Computed values

compound  symmetry  system  method  remark  result
antiparallel bilayer of WS2 in AbA CbC stacking  -  atomic planes listed from the bottom, A/B/C for anions and a/b/c for cations  r²SCAN+rVV10  not checked against measurements  energy relative to AbA BaB stacking 17.37 meV per unit cell
unsupported 8-cation-layer ZrO2 (112) slab cleaved from the tetragonal P42/nmc phase  -  planes indexed in a 3.6 × 3.6 × 5.2 Å lattice, strained by -3% along both in-plane axes, bare surfaces  PBEsol on r²SCAN+rVV10 geometries  not checked against measurements; it may have no barrier to the lower form; only metastable  surface energy γ (mean of both faces, relative to the equally strained crystal) 1.5 J/m²; E − E_bulk(monoclinic P21/c, unstrained) 537.8 meV per cation; absolute difference in E_vac between the top and bottom surfaces 0.00 eV
InSb  F-43m  slip by 1/2[1-10] on (111), in the glide set  PBEsol on r²SCAN geometries  not checked against measurements  unstable SFE with out-of-plane relaxation only 2128 mJ/m²
alpha-tin monoxide  -  H atom occupying an O lattice site (H_O), using elemental reference phases for the atomic chemical potentials  HSE06 hybrid DFT  an unsure finite-size correction; not checked against measurements  defect formation energy with EF halfway between the VBM and CBM 3.64 eV; thermodynamically stable charge state at EF = E_VBM + Eg/2 1 e; energy of formation for net charge +1 with the electron chemical potential at the VBM 3.47 eV
germanium (100) surface in the 2×1 reconstruction with one hydrogen atom at each end of every dimer  -  etch step (*Ge)2(*GeH)GeH + HF(g) + H2O(g) → (*Ge)(*GeH)GeHF + *GeH + H2O(g) (HF breaking the Ge-Ge back bond, with H2O as the proton's relay), periodic slab with a lateral area of 1.28 nm²  r²SCAN+rVV10  -  change in outward dipole moment per cell from the initial surface to the transition state 0.04 e Å; Hirshfeld partial charge on the reacting fluorine in the transition state -0.20 e; Hirshfeld partial charge on the reacting oxygen in the transition state -0.12 e; change in outward dipole moment per cell after the reaction step and removal of any gaseous product, relative to the surface before the step -0.18 e Å
non-crystalline In-Ga oxide of metal composition In:Ga = 1:1  -  Ga atom (bonded to 5 O; 3.26 Å from the defect) at an O vacancy (charge 0; the missing O was bonded to 2 In and 1 Ga; nearest metals In at 1.8 Å, In at 2.3 Å, Ga at 3.0 Å, Ga at 3.1 Å and Ga at 3.3 Å)  r2SCAN meta-GGA  not checked against measurements; a learned potential made the glass; with the core hole its sign may differ  Ga 1s BE shift (initial state only) vs. mean Ga BE of the defect-free film -0.05 eV; initial-state Ga 1s core-level binding energy shift relative to the same atom in the defect-free structure 0.06 eV
Al(CH3CH(CH2)CH3)(Cp)_ads → Al(Cp)_ads + CH3CH(CH2)CH3_ads on Al3Sc(111) (Al/Sc termination, Cp = cyclopentadienyl)  -  -  rev-vdW-DF2  this method missed its lab check  forward activation barrier from the adsorbed reactant 0.67 eV
elementary step C2H5* + * → CH3CH* + H* on Mo(110)  -  -  optB88-vdW//rev-vdW-DF2  the same calculation in rev-vdW-DF2 missed its lab check  forward activation barrier from the adsorbed reactant 0.63 eV
lone Co atom adsorbed on Cu(111) with both in-plane lattice constants expanded by 1.5%  -  -  r²SCAN+rVV10  not checked against measurements  adatom migration barrier for hopping in the most favourable direction 0.043 eV
the gas-phase protolysis ScBr3 + HI → ScBr2I + HBr  -  -  collision-limit rate theory on PW6B95-D3(BJ)//ωB97X-D3(BJ)  the same calculation in ωB97M-V missed its lab check on rates; no saddle was found, and the real rate may be far lower  log10 of the upper-bound bimolecular rate constant in cm³/(molecule·s) at 100 °C (high-pressure limit) -10.8; log10 of the upper-bound bimolecular rate constant in cm³/(molecule·s) at 200 °C (high-pressure limit) -10.4; log10 of the upper-bound bimolecular rate constant in cm³/(molecule·s) at 300 °C (high-pressure limit) -10.2; log10 of the upper-bound bimolecular rate constant in cm³/(molecule·s) at 400 °C (high-pressure limit) -10.1
amorphous Ta30Al45C25  -  melt-quenched  GGA-PBEsol  some light atoms bonded to each other; a learned potential made the glass  density of states at the Fermi level 0.39 states/(eV atom)
gaseous CHFClBr  -  name: bromochlorofluoromethane  B2GP-PLYP-D3(BJ)//ωB97X-D3(BJ)  not checked against measurements  EA_ad (anion is a loosely bound fragment complex) 1.08 eV
isolated slab with 6 metal-atom layers built from bulk P21/c HfO2 in the (-111) orientation  -  2×1 cell, bare, doped with 2 Al for Hf and 1 O vacancy per 87 Å² cell, dopants in the second cation layer  r²SCAN+rVV10  this method missed its lab check  segregation energy relative to the film center (negative = favorable) -0.211 eV per Al
electron-impact ion-pair formation from gas-phase WHF2 giving WF2⁺ and H⁻  -  -  B2GP-PLYP-D3(BJ)//ωB97X-D3(BJ)  not checked against measurements; a ground state's spin is unsure  thermodynamic threshold energy at 0 K 10.50 eV
[MoO(OH)2(H2O)3]+ in water  -  S = 1/2 state in an octahedral environment  B3LYP-D4/C-PCM with 12 explicit outer waters  -  mean Mo=O distance 1.683 angstrom; mean bond length ⟨Mo–OH⟩ 1.942 angstrom; average Mo–OH₂ bond length 2.212 angstrom; average number of HBs donated to the outer solvating waters 7.3; mean number of HOH···solute hydrogen bonds from the outer waters 3
gas-phase reaction InH2(iBu) → InH + isobutane  -  -  PBE0-D3(BJ)  -  magnitude of the imaginary frequency at the transition state 875 cm⁻¹; transition-state In-H bond length (bond being broken) 1.710 angstrom; transition-state In-C bond length (bond being broken) 2.546 angstrom; interatomic distance between carbon and hydrogen in the transition state, for the bond that forms 2.033 angstrom